Computed values

1. GeRuS in No. 31, Mn-on-Ru substitution, 25% Mn doping: r2SCAN meta-GGA total magnetization of the cell 2.947 μ_B, largest local spin magnetic moment μ_spin 3.118 μ_B
2. CoCuTi2 in No. 11: PET-OMat-S (machine-learned potential) (remark: without LO-TO splitting) highest-frequency Γ mode without LO–TO splitting 302 1/cm
3. Ga3S4Sb in No. 139: DFT (PBE) C44 19.54 GPa, isotropic Poisson ratio (VRH) 0.334, polycrystalline P-wave velocity 4.393 km/s, transverse wave speed c_T in a polycrystalline solid 2.192 km/s, θ_D^el 268.3 K
4. Ba3HfTi2O9 in Pmm2, Pb substituting for Ba (site 1 of 2), 1 in 6: PET-OMat-S+D3(BJ) (machine-learned potential) energy of substitution 4.0 eV
5. SSe7Si4 in No. 5: DFT (PBE) E_form -0.4 eV/atom
6. HfO8Si3 in No. 5, neutral Si interstitial, supercell size: 24 atoms: HSE06@PBE (remark: doubtful) calculated widest DOS gap near the Fermi level E_F 3.330 eV
7. F4GaRb, (100) slab, around 7 Å in thickness, indices relative to the ordered structure's axes: DFT-LDA a-axis length 3.440 angstrom, cell parameter along the b axis 7.452 angstrom
8. (11-20) R8 Ge surface, 17.5 Å film with H-terminated surfaces: DFT-LDA (remark: doubtful) DOS near E_F (about ±0.2 eV) 0.051 states/eV per atom